Compound; Symmetry; System; Method; Remark; ω_max(Γ) [cm-1]; lab value
hafnium silver zinc nitride (Hf4AgZnN2); No. 187; -; PET-MAD-S 1.6 (machine-learned potential); without LO-TO splitting; 526; -
trigonal Se; -; shear strain of +2.25% between the [0001] and [1-100] directions; PET-MAD-S 1.6+D3(BJ) (machine-learned potential); without LO-TO splitting; 221; unstrained Se (trigonal selenium, P3121): highest zone-centre phonon 237 cm⁻¹ (single crystal, A1, Raman)
BaCu2O2; I41/amd; +4.5% shear strain between [100] and [001]; DFT-r2SCAN; without LO-TO splitting; 613; -
Ru3Al intermetallic; No. 225; -; DFT-r2SCAN; without LO-TO splitting; 307; -
scandium indium sulfide (Sc2In2S); No. 166; -1% [11-20] uniaxial strain; DFT-PBEsol; without LO-TO splitting; 377; -
niobium nickel silicide (NbNi2Si3); No. 115; -; HISS; without LO-TO splitting; 385; -
Cd2Si2AsP3; No. 5; same cell size and shape as Cd2Ge2AsP3; DFT-PBEsol; without LO-TO splitting; 432; -
Rb2SnF2Cl4; No. 12; -; DFT-PBEsol; "doubtful: two programs disagree under PBEsol; without LO-TO splitting"; 514; -